DFT results

compound & space group & functional & density [g/cm³] & average nearest-neighbor distance ⟨d$_{NN}$⟩ [Å] & length of lattice vector a [Å] & cell length b [Å] & length of lattice vector c [Å] & average nearest-neighbor distance around Ta (CN = 12) [Å] \\
\hline
TaTi$_{4}$Pt$_{3}$ intermetallic & Cmmm & r²SCAN & 12.43 & 2.751 & 7.820 & 8.218 & 3.980 & 2.856 \\